Calculated properties

ordered SrTe₂.₅Se₀.₅ (space group #35) was studied in AM05, where its harmonic mean of the directional hole effective masses equals 0.589 m₀ and its ΔH_mix relative to SrTe₃ (P-421m) and SrSe₃ (P-421m) equals 41.17 meV/atom.

Ag₂CaSrO₄ (space group #2) was studied in PBEsol, where its harmonic mean of the directional hole effective masses equals 0.679 m₀, its Hill shear modulus equals 39.75 GPa, its Hill Young's modulus E_H equals 104.9 GPa, its maximum zone-centre phonon frequency ω_max of the modelled cell equals 504.8 cm-1, its ΔH_mix relative to SrAgO₂ (C2/m) and CaAgO₂ (C2/m) equals 4.553 meV/atom and its Voigt-Reuss-Hill Poisson ratio ν_VRH equals 0.319.

Within TM, beta-Zn₃As₂O₆ (remark: doubtful) is found to have a harmonic mean of the directional hole effective masses of 2.764 m₀.

Within PBEsol, Ta₂CaO₆ (space group #12) (remark: doubtful) is found to have a harmonic mean of the directional hole effective masses of 1.351 m₀.

Within PBEsol, Ge₂Mg₂Se₂STe (space group #8) is found to have a harmonic mean of the directional hole effective masses of 0.225 m₀, a median ħω of optical transitions of 2.572 eV and a ΔH_mix relative to Ge₂Mg₂S₃Te (Cm) and Ge₂Mg₂Se₃Te (Cm) of 7.895 meV/atom.

Tl2GeF6 (space group Fm-3m) was studied in WC, where its harmonic mean of the directional hole effective masses equals 1.226 m₀.

Within mBEEF, Na₂CsH₃ (space group #71) is found to have a harmonic mean of the directional hole effective masses of 1.215 m₀.

Within SCAN+rVV10, PtPd₃K₄Rb₂Cs₂Te₈ (space group #1) is found to have a harmonic mean of the directional hole effective masses of 0.614 m₀.